Simulation summary

a near-interface O vacancy in polar-face SiO2/4H-SiC interface model 3 (1.1 Å into the amorphous SiO2 from interface 1, the Si face, (0001), of 4H-SiC against SiO2, at a site bonded to 2 Si) was studied in HSE06 hybrid DFT (remark: one site in one model; a metastable level; this method missed its lab check), where its vertical level above valence band of 4H-SiC (charge +1 to 0) equals 2.32 eV, its relaxation energy after the vertical transition (charge +1 to 0) equals 1.79 eV and its mass-weighted displacement ΔQ between the charge states (+1/0) equals 11.6 amu^½ Å.
Within RPBE//rev-vdW-DF2, the reaction NiCp(NO)* + H* → Ni(NO)* + CpH* on Ni/Si-terminated NiSi(111) precovered with 2.6 H per nm² (1.16 nm² cell) (remark: the layer rearranges into a higher form than its reference, and a lower one may exist; a lower path, on which other bonds change too, may exist; only an estimate, as no saddle converged; further bonds break past the saddle) is found to have an activation barrier from the separately adsorbed reactants of 2.27 eV.
A Ga atom (bonded to 4 O; 3.95 Å from the defect) at interstitial H (charge -1; as H on metal; nearest metals Zn at 1.7 Å, Zn at 1.7 Å, Ga at 2.6 Å, Ga at 3.0 Å and Zn at 3.4 Å) in amorphous Ga-Zn oxide (Ga:Zn = 1:1) was studied in r2SCAN meta-GGA (remark: not checked against measurements; a learned potential made the glass; the structure isn't a minimum in HSE06; usually not the lowest form at this charge; without the cell's charged background, about 0.2 eV higher per unit of positive charge; with the core hole its sign may differ), where its initial-state Ga 1s binding-energy shift (relative to its element's mean in the defect-free film) equals -0.34 eV and its initial-state Ga 1s binding-energy shift (relative to the same atom without the defect) equals 0.06 eV.
Within PBEsol ΔSCF on HSE06 geometries, a Hf atom (bonded to 6 O at 1.98 to 2.36 Å; 3.7 Å into the amorphous HfO2 from the SiO2/HfO2 interface nearest the channel's lower face) in a stack of HfO2/SiO2 on s-Si0.5Ge0.5(001) (pseudomorphic to Si) (remark: atoms' shifts narrowly missed their lab check; one small model of the interface; the alloy is an ordered stand-in; a final state kept from drawing electrons into an empty level; the frozen core made Hf's shifts 21% too large in test molecules) is found to have a core-level Hf 4f binding-energy shift (relative to the mean line inside the amorphous HfO2) of -0.23 eV, an initial-state part of the Hf 4f shift (relative to the mean line inside the amorphous HfO2) of -0.24 eV and a final-state (screening) part of the Hf 4f shift (relative to the mean line inside the amorphous HfO2) of 0.01 eV.